Calculated properties

Q: What does HSE give for orthorhombic MgZn2N2 (Pmma, orthorhombic)?
A: The net moment is 0.00 μB/atom.

Q: What does r²SCAN give for triclinic Mg5Ga6O14 (P-1, triclinic)?
A: The density is 5.08 g/cm³, the energy above competing phases is 36 meV/atom and the cohesive energy is 5.06 eV/atom.

Q: What does HSE give for orthorhombic K3CuSn2Si2 (Pmmn, orthorhombic)?
A: The volume is 33.0 Å³/atom.

Task: estimate the r2SCAN+rVV10 result for trigonal HfNS (P-3m1, trigonal).
Answer: volume 15.4 Å³/atom

Q: What does r²SCAN give for the (02-21) surface of rhombohedral La2TiNbO3N3 (R3, rhombohedral) (alternative termination)?
A: The surface energy is 1.43 J/m2.

Q: What does HSE give for rhombohedral ZnGeF6 (R-3, rhombohedral)?
A: The computed band gap is 7.23 eV.

Q: What does isotropic Eliashberg theory in r2SCAN give for Tb2ScSe3 (P-3m1)?
A: The superconducting temperature by isotropic Eliashberg theory is 6.3 K.

Task: estimate the r²SCAN result for monoclinic TiNb3 (P2/m, monoclinic).
Answer: spread of the superconducting gap over the Fermi surface in r2SCAN, with any correction for spin-orbit coupling 23 %, London penetration depth without defects in r2SCAN, with any correction for spin-orbit coupling 49 nm, coherence length without defects in r2SCAN, with any correction for spin-orbit coupling 14 nm, product of λ and the phonons' mean square energy in r2SCAN, with any correction for spin-orbit coupling 352 meV² and logarithmic mean energy of the phonons that couple 14.0 meV

Q: What does TASK give for tetragonal Cs2Cu2TiSe4 (P42/mcm, tetragonal)?
A: The computed excess of the least direct gap over the band gap in TASK is 0.23 eV.

Q: What does r²SCAN give for spinel Ni2GeO4?
A: The bulk modulus is 210 GPa.
As measured, it has a bulk modulus of 203 GPa.

Q: What does r²SCAN give for the (001) surface of Ba3Sr2Ge2N6 (C2/m)?
A: The ionization energy is 1.39 eV.

Q: What does r²SCAN give for monoclinic SrMg(TeO3)2 (P21/c, monoclinic)?
A: The electronic permittivity by r2SCAN is 3.72.

Q: What does r²SCAN give for the (110) surface of tetragonal HfAl2Ge (I4/mmm, tetragonal)?
A: The work function is 4.10 eV.

Task: estimate the derived from Berry phases for the Born charges (r2SCAN+rVV10) result for rhombohedral Bi2VTe4 (R-3m, rhombohedral).
Answer: mean Born charge of Bi 5.27 e

Q: What does r²SCAN give for monoclinic AgMn4O8 (Cm, monoclinic)?
A: The largest atomic moment is 3.08 μB, the magnetisation is 0.09 T and the lead of parallel spins over the best other order is -20 meV per magnetic atom.

Task: estimate the r²SCAN result for the (211) surface of CdZnI4 (P-43n) (remark: perhaps lowered by a distortion).
Answer: surface energy 0.13 J/m2

Task: estimate the r2SCAN+rVV10 with the gap of HSE06, with independent particles result for KBiO2 (C2/c).
Answer: film's extinction coefficient k at 193 nm 1.27 and film's refractive index n at 193 nm 2.10

Task: estimate the the bands' velocities (r2SCAN, with PBEsol's spin-orbit correction) result for hexagonal Zr5Sn3O (P63/mcm, hexagonal) (spin-orbit: if heavy).
Answer: plasma energy in r2SCAN, with any correction for spin-orbit coupling 2.77 eV

Task: estimate the r2SCAN, Reuss's bound at 300 K result for Al2(CN2)3 (R-3c).
Answer: Reuss bulk modulus at 300 K by r2SCAN 92.9 GPa

Q: What does HSE give for tetragonal Cu2Zn3O5 (I-4m2, tetragonal) (temperature: 300)?
A: The share of the heat-carrying phonons' scattering that is by four-phonon collisions at 300 K by the Boltzmann equation in HSE06 is 8.6 %, the free path beyond which half of the heat is carried at 300 K by the Boltzmann equation in HSE06 is 41.7 nm and the rise in the lattice thermal conductivity in HSE06 at 300 K with one isotope of each element is 6.2 %.

Q: What does r²SCAN give for YGaH (Cmcm) (spin-orbit: if heavy)?
A: The resistivity at 300 K of a square wire 8 nm wide in r2SCAN, with any correction for spin-orbit coupling is 37.9 μΩ cm.

Task: estimate the r2SCAN+rVV10 result for monoclinic W2TeSeS2 (Pm, monoclinic).
Answer: density 8.40 g/cm³, energy above competing phases 30 meV/atom and cohesive energy 5.30 eV/atom

Task: estimate the r2SCAN+rVV10 result for orthorhombic Au2PbP2 (Cmcm, orthorhombic).
Answer: energy of formation -0.16 eV/atom

Q: What does an independent-particle absorption spectrum (r2SCAN+rVV10, shifted to HSE06's gap) give for orthorhombic NbO2Br (Pnma, orthorhombic)?
A: The computed height of the onset of absorption above the band gap is 0.26 eV, the birefringence at 589 nm is 0.077 and the refractive index at 589 nm is 2.43.